crystal	space group	system	functional	remark	result
TaSi2	P3212	Co substituting for Si, 1 in 18	HSE06	doubtful: it includes the strain energy of another functional's geometry	substitution energy E_sub 0.96 eV
Cu₃Pt₆WMo₂	No. 65	-	EAM (force field)	-	S-wave velocity of the polycrystalline material 1.668 km s⁻¹; Debye characteristic temperature from elastic data 230.3 K
BaIn4Ge2	P42/mnm	(001) surface, 11.2 Å film	optB88-vdW	doubtful: it includes the strain energy of another functional's geometry	γ_surf 0.49 J m-2
RhLaSi	No. 198	-	HSEsol	-	density of states within about 0.4 eV of the Fermi energy 0.313 states/eV per atom
chalcopyrite zinc silicon diphosphide	No. 122	Ru_Zn defect, dopant: Ru, 6.25%	HSE06	-	calculated electronic gap between occupied and empty levels 0.990 eV; cell spin magnetic moment 2 Bohr magnetons; largest local spin magnetic moment μ_spin 0.992 Bohr magnetons
Sc₆Sb₅Se	No. 12	-	PET-OMAD-S (machine-learned potential)	-	bulk modulus B 69 GPa
Hf2AlB6	P6/mmm	(10-10) surface, 13.9 Å film	HSE06	-	density of states within about 0.2 eV of the Fermi energy 0.235 states/eV per atom
WCo5Pt6	Cmmm	(010) surface, 11.3 Å film	r2SCAN	-	γ_surf 2.20 J m-2
Ga4BAs4Sb	R3m	(11-20) surface, 7.9 Å film	HSE06	doubtful: it includes the strain energy of another functional's geometry	γ_surf 0.41 J m-2
Nb₄Ta₃	No. 139	Zr_Ta defect (site 1 of 2), substituted fraction x = 1/15	PBEsol	-	density of states within about 0.4 eV of the Fermi energy 1.393 states/eV per atom
ordered PtS₀.₇₅Te₁.₂₅	No. 156	neutral Va_Pt defect (site 4 of 4), 36 atoms per supercell	r²SCAN+D3(BJ)	-	density of states within about 0.4 eV of the Fermi energy 0.364 states/eV per atom
ordered Ba₀.₅Sr₀.₅CuSi	No. 164	(11-20) face, slab thickness = 8.2 Å	PBEsol	-	WF 3.23 eV
Pt5Al	Cmmm	(010) surface, 5.8 Å film	LDA	-	WF 5.74 eV
ordered CdS₀.₇₅Te₀.₂₅	No. 8	(010) face, slab thickness = 4.2 Å	HISS+SOC	-	EA 3.22 eV
VTi₃N₄	No. 221	-	PBEsol+SOC	-	magnetic moment per atom 0.10 μB/atom
NiWO4	P2/c	Se substituting for O (next to 1 Ni and 2 W), 1 in 16	r2SCAN	not the ground state	cell spin magnetic moment 8 Bohr magnetons; largest local spin magnetic moment μ_spin 1.690 Bohr magnetons